| Compound | Space group | Case | Method | Lowest zone-center optical phonon frequency (negative if imaginary) [cm-1] |
|---|---|---|---|---|
| BaPtZnIn | R3m | +0.75% uniaxial strain along [0001] | PET-OMAD-S (machine-learned potential) | 56.35 |